compound  symmetry  system  method  result
orthorhombic HgP2  Pna2_1, #33  +1.5% axial strain along [001] at fixed cross-section  r2SCAN  lowest Γ-point phonon frequency excluding acoustic modes (imaginary reported as negative) 40.97 cm^-1; mean clamped-ion dielectric constant 11.71; static refractive index n(0) averaged over directions 3.423
monoclinic Nb5Ga  P2/m, #10  +1.5% axial strain in the [100] direction  optPBE-vdW  volume per atom 18 Å³/atom